compound, symmetry, system, functional, remark, calculated band gap [eV], lab value
CuAu2Sr, R-3m, "(11-20) surface plane, 11.1 Å slab", PBEsol, -, 0.0, -
HfNbMn2, Fm-3m, "(110) surface, 6.5 Å film", HISS, -, 0.0, -
Ag5La4Ca, P4/mmm, -, HISS, -, 0.0, -
CrOCl, Pmmn, -, rev-vdW-DF2, -, 0.6, band gap = 3.2 eV
tetragonal PbTiO3, P4mm, -, PBEsol, -, 1.6, -
Al2GaInS4Se2, Cm, -, r2SCAN+D3(BJ), -, 1.8, -
Sc2Te3, Immm, "(010) surface plane, 14.4 Å slab", PBEsol, -, 0.2, -
Ir6Zr2B, Fm-3m, -, HSEsol, -, 0.0, -
K2PdSSe, Cm, -, sX-LDA, -, 1.5, -
BaPb3Se4, P4/mmm, -, HSE06, -, 1.4, -
CuO2Br, -, "thin film exposing the (11-20) face, roughly 9 angstroms thick, using the ordered phase's crystallographic axes, outermost copper atoms replaced by cobalt", PBEsol, -, 0.0, -
Pb2AlHf5, I4/mcm, "(101) surface plane, 9.8 Å slab", HSE03, -, 0.0, -
InBiF6, R-3, -, LDA, -, 3.8, -
CuAg6, R-3, "(10-11) surface plane, 14.2 Å slab", r2SCAN, -, 0.0, -
Pb2CrReO6, Fm-3m, -, PBEsol, doubtful, 0.0, -
ZnNb4Si, P4/mcc, "(101) surface plane, 3.9 Å slab", HSE06, -, 0.0, -
CuGeNO, Pmc21, -, r2SCAN+D3(BJ), -, 1.2, -
Zn2Mg3Sr4, C2/m, "(110) surface plane, 8.5 Å slab", PBEsol, -, 0.0, -
Ni2PtCo3Fe4, P4mm, "(110) surface plane, 6.0 Å slab", r2SCAN, -, 0.0, -
Mo4W2Ta2Ti, C2/m, -, HISS, -, 0.0, -
Al4NiSc, P21/m, "(110) surface plane, 3.8 Å slab", HSE06, -, 0.0, -
MgMnNi2N, P4/mmm, -, vdW-DF2, -, 0.0, -
CuAsF5, C2/c, -, HSEsol, not the ground state, 3.9, -
Al2Ga3InAsSb5, P1, -, r2SCAN, -, 0.6, -